| Formula | Symmetry | Theory | Remark | Highest Γ-point phonon frequency [cm-1] |
|---|---|---|---|---|
| Pt-Al compound PtAl7 | P-1, No. 2 | EAM (force field) | without LO-TO splitting | 324 |